Simulation summary

Nb(110) + 3.3 Br nm⁻² (terrace), etch step *NbBr2 + *Br → NbBr3(g) (the Nb is an adatom, and takes Br from the terrace), surface area of 1.23 nm² per cell; r2SCAN+rVV10; r(Nb-Br) at the TS, bond formed 3.62 Å; Nb-Br distance at the transition state, a bond that the reaction breaks, shorter of two 2.64 Å; r‡(Nb-Br), longer of two cleaved bonds 3.82 Å; lower bound on the magnitude of the transition-state imaginary frequency 55 1/cm